Simulation summary

[PBEsol on HSE06 geometries] Al1 N1, substitutional Au impurity at the Al site (Au_Al), charge -1, spin 1/2, about C3v symmetry, nucleus: N with 3 Al at 1.86 Å and 1 Au at 2.15 Å, 2.15 Å from the atom with the most spin: isotropic part of the nitrogen-14 hyperfine tensor = 16.2 MHz, ¹⁴N anisotropic hyperfine constant b (A∥ = a + 2b) = 13.3 MHz, ¹⁴N nuclear quadrupole coupling constant = 3.36 MHz, net spin within the atom's Voronoi cell = 0.269 electrons
[PBEsol on HSE06 geometries] Ga1 N1, vacancy-Sc pair (V_N–Sc_Ga), charge -1, spin 1, about Cs symmetry, nucleus: N with 4 Ga at 1.92 to 2.00 Å, 3.64 Å from the atom with the most spin, mean of 4 alike (remark: the ground state is unsure): isotropic part of the nitrogen-14 hyperfine tensor = 16.4 MHz, ¹⁴N anisotropic hyperfine constant b (A∥ = a + 2b) = 1.50 MHz, ¹⁴N nuclear quadrupole coupling constant = -0.19 MHz, net spin within the atom's Voronoi cell = 0.072 electrons